Crystal	System	Method	Moment within spheres of topmost atoms (Fe) [μB]	Moment within spheres of topmost atoms (Sc) [μB]
cubic Laves phase Fe<sub>2</sub>Sc (1 0 0) surface	terminated by half a plane of Fe, with Sc beneath	DFT-r2SCAN	2.85	0.60